Task: estimate the r²SCAN-D4//ωB97X-D3(BJ) result for the gas-phase dissociative ionization e⁻ + Rh(acac)(C2H4)2 → Rh(acac)(C2H4) + C2H4⁺ + 2 e⁻ (acac: acetylacetonato) (remark: not checked against measurements).
Answer: thermochemical threshold E_th(0 K) 12.09 eV

Task: estimate the r²SCAN on r²SCAN+rVV10 geometries result for a Cl atom (bonded to 3 F) of intact adsorbed ClF3 on OH-terminated amorphous Al2O3 (7.2 OH nm⁻²) (at a coverage of 0.90/nm²) (remark: one small patch, and a learned potential made the glass; the surface is metastable, as it has a lower form; at best metastable, as a reacted form is lower; less sure, as electrons probably drifted into a level that the hole pulls down).
Answer: Bader charge on Cl in the core-hole state, including the charge of the hole 1.14 e and ΔN_Bader of the adsorbate (core-hole state minus ground state, overestimates charge transfer) 0.64

Q: What does r2SCAN give for an In atom (bonded to 4 O; 3.29 Å from the defect) at interstitial H (charge -1; as H on metal; nearest metals Zn at 1.6 Å, Zn at 2.6 Å, Ga at 2.7 Å, Zn at 3.1 Å and In at 3.1 Å) in low-density amorphous InGaZnO4 (5.24 g/cm³) (remark: such values missed their lab check, which had only other elements; a learned potential made the glass; usually not the lowest form at this charge)?
A: The QCC C_Q for In-115 is 343 MHz and the electric-field-gradient (EFG) asymmetry η is 0.89.

Q: What does CCSD(T)//ωB97X-D3(BJ) give for gaseous SF2Cl (name: chlorodifluorosulfur) (remark: not checked against measurements)?
A: The ionization energy without geometry relaxation is 10.16 eV, the vertical electron affinity is 2.36 eV and the E(neutral) − E(anion) at the anion's equilibrium geometry is 4.08 eV.